Calculated properties

PBE+D3(BJ) gives CeZrO2S2 (#160) a bulk modulus of 51 GPa.